Relaxed structures from a DFT study of Be on Si's site in SiO2 (P3221)

They can include metastable forms, forms that only their symmetry keeps from distorting, and reference structures, such as a clean host or a free molecule. Many lattices were held, and may come from another functional. Learned potentials proposed many of the starting structures, and made any amorphous part.

A supercell with the defect (1 Be, 96 O and 47 Si atoms, charge -1, net moment 1 μB), relaxed in HSE06:
144
Lattice="-12.2981 4.2602 0 -2.4596 -12.7805 0 7.3788 4.2602 10.8321" pbc="T T T"
Si -8.55 -6.273 0.04
Si -3.621 -6.284 0.011
Si -6.074 -1.999 0.003
O -11.923 -6.081 0.597
O -7.049 -6.06 0.605
O -2.156 -6.044 0.634
O -9.518 -1.778 0.635
O -4.617 -1.75 0.639
O -7.094 2.522 0.635
O -4.723 -10.165 0.679
O -12.011 2.507 0.677
O -2.221 -10.842 0.95
O -2.163 -2.54 1.121
O -4.666 1.726 1.139
O -9.536 1.777 1.13
O -4.606 -6.762 1.196
O -11.98 -2.476 1.157
O -7.068 -2.49 1.175
O -9.463 -6.747 1.268
Si -3.616 -10.68 1.729
Si -11.002 -6.514 1.776
Si -6.076 -6.518 1.806
Si -1.138 -6.511 1.796
Si -8.532 -2.27 1.812
Si -3.597 -2.248 1.785
Si -10.97 2.021 1.807
Si -6.107 2.007 1.796
O -6.636 0.634 2.446
O -1.624 0.691 2.386
O -11.428 -7.907 2.513
O -6.592 -7.88 2.491
O -1.625 -7.865 2.498
O -9.047 -3.644 2.46
O -4.132 -3.605 2.46
O -11.46 0.63 2.458
O -3.534 -9.62 2.945
O -6.019 -5.365 2.935
O -1.073 -5.356 2.925
O -3.476 -1.101 2.91
O -10.931 -5.405 2.983
O -8.475 -1.148 2.971
O 1.418 -1.13 2.973
O -5.999 3.117 2.961
Si -2.542 0.046 3.547
Si -7.535 -8.528 3.628
Si -2.588 -8.509 3.609
Si -9.99 -4.281 3.611
Si -5.075 -4.245 3.6
Si -0.122 -4.248 3.595
Si -7.545 -0.003 3.614
Si -9.933 4.261 3.629
O -3.542 -7.378 4.243
O -1.048 -3.097 4.231
O -3.504 1.144 4.227
O -8.477 -7.413 4.298
O -10.897 -3.125 4.281
O -6.008 -3.111 4.255
O -8.488 1.12 4.274
O 1.404 1.127 4.271
O -4.142 -4.884 4.748
O -1.604 -0.585 4.699
O -1.685 -9.153 4.782
O -9.038 -4.891 4.768
O 0.785 -4.891 4.765
O -6.591 -0.615 4.761
O -9.047 3.613 4.823
O -4.154 3.607 4.787
Si -8.535 -6.266 5.43
Si -3.62 -6.26 5.398
Si 1.31 -6.261 5.429
Si -6.082 -1.995 5.42
Si -1.138 -1.968 5.379
Si -3.628 2.225 5.419
Si 1.301 2.249 5.42
Si -8.555 2.218 5.454
O -2.159 -6.024 6.03
O -7.076 -6.03 6.061
O -9.553 -1.737 6.104
O -4.634 -1.75 6.067
O 0.301 -1.732 6.06
O -7.11 2.401 6.135
O -2.189 2.472 6.094
O 2.743 2.5 6.092
O -2.167 -2.457 6.51
O -4.616 -6.774 6.55
O 0.289 -6.748 6.582
O -7.105 -2.494 6.555
O 2.722 -2.548 6.593
O -4.643 1.685 6.554
O 0.286 1.746 6.57
O -7.085 6.039 6.597
Si -6.057 -6.51 7.221
Si -1.174 -6.514 7.207
Si -8.533 -2.256 7.249
Si -3.611 -2.276 7.207
Si 1.276 -2.256 7.232
Si -1.16 1.983 7.236
Si 3.759 2.01 7.243
Si -6.066 1.932 7.274
O -4.071 -3.692 7.798
O -4.108 4.873 7.849
O -1.679 -7.898 7.856
O 3.234 -7.908 7.86
O 0.713 -3.615 7.878
O -1.649 0.605 7.901
O 3.257 0.626 7.897
O -6.541 0.577 8.006
O -5.97 -5.402 8.367
O -1.141 -5.389 8.36
O 3.833 -5.412 8.417
O -3.511 -1.158 8.363
O 1.377 -1.132 8.382
O -5.96 3.105 8.377
O -1.079 3.118 8.38
O 3.821 3.132 8.399
Si 2.316 -8.516 9.034
Si -5.077 -4.188 8.998
Si -0.227 -4.247 9.027
Si -2.603 -0.03 9.047
Si 2.315 -0.007 9.043
Si -5.029 4.253 9.013
Si -0.148 4.262 9.022
Si -7.533 -0.052 9.133
O -5.976 -3.032 9.535
O 1.392 -7.37 9.681
O -1.157 -3.118 9.688
O 3.79 -3.138 9.68
O -3.537 1.13 9.663
O 1.376 1.13 9.689
O -5.961 5.394 9.661
O -1.077 5.398 9.669
O -4.125 -4.867 10.138
O 0.697 -4.887 10.178
O -1.671 -0.625 10.22
O 3.24 -0.637 10.204
O -4.093 3.635 10.172
O 0.791 3.634 10.175
O 5.7 3.623 10.186
O -6.644 -0.619 10.366
Be -5.904 -2.036 10.727
Si 1.252 -6.247 10.829
Si -3.596 2.248 10.821
Si 6.239 2.25 10.822
Si -1.165 6.554 10.796
